Task: estimate the r2SCAN+rVV10 result for CaAgAuGeS4 (space group C2) (remark: doubtful: it includes the strain energy of another functional's geometry).
Answer: ΔH_mix relative to CaAg2GeS4 (I222) and CaAu2GeS4 (I222) 6.495 meV per atom